Formula	Symmetry	System	Method	Remark	Result
Ti2Co3NiSiGe3	P1	-	DFT-PBEsol	-	mean density of states in a window of roughly ±0.4 eV centred on EF 0.788 states/eV per atom; excess enthalpy over a mechanical mixture of C222 Ti2Co3NiSi4 and C222 Ti2Co3NiGe4 0.789 meV per atom
CoPd2	I4/mmm	neutral palladium on the cobalt site, 27-site supercell	DFT (r2SCAN)	-	mean density of states in a window of roughly ±0.4 eV centred on EF 0.739 states/eV per atom; spin polarisation near the Fermi level -56.67 %; total magnetic moment per cell 23.08 Bohr magnetons; highest spin magnetic moment among all atomic sites 2.267 Bohr magnetons
Sr2Pd3InGe4	C222	-	optB88-vdW	-	mean density of states in a window of roughly ±0.4 eV centred on EF 0.437 states/eV per atom
Nb2TiVS5O3	Cm	-	AM05	-	mean density of states in a window of roughly ±0.4 eV centred on EF 0.446 states/eV per atom; spin polarisation near the Fermi level 62.88 %; highest spin magnetic moment among all atomic sites 1.654 Bohr magnetons
TaVPt4Ni2	C222	-	DFT-PBEsol	-	mean density of states in a window of roughly ±0.4 eV centred on EF 0.742 states/eV per atom; spin polarisation near the Fermi level 7.78 %; highest spin magnetic moment among all atomic sites 0.416 Bohr magnetons; excess enthalpy over a mechanical mixture of I-4m2 TaPt2Ni and I-4m2 VPt2Ni 7.008 meV per atom
Fe14CoGe	Cmmm	-	DFT-PBEsol	-	mean density of states in a window of roughly ±0.4 eV centred on EF 0.928 states/eV per atom; spin polarisation near the Fermi level 5.42 %; highest spin magnetic moment among all atomic sites 2.298 Bohr magnetons
Hf2MnIr	Fm-3m	-	DFT (r2SCAN)	doubtful	mean density of states in a window of roughly ±0.4 eV centred on EF 0.212 states/eV per atom
Ag5Cu2	R-3m	indium replacing silver (site 1 of 3), site fraction 1/20	DFT (r2SCAN)	doubtful	mean density of states in a window of roughly ±0.4 eV centred on EF 0.248 states/eV per atom